With r2SCAN+rVV10 on rescaled rev-vdW-DF2 geometries, we obtain for subsurface interstitial S under the Ni-terminated δ-Ni2Si(100) surface (lattice parameters ordered b < a < c, 1.9 atoms nm⁻² S, minimum-energy site 2.15–4.3 Å into the slab) (remark: the same calculation in rev-vdW-DF2 missed its lab check on pure metals; a host atom moved far off its site; metastable, as a structure with a displaced host atom lies over 1 eV lower) an energy with respect to surface-adsorbed S of 5.95 eV.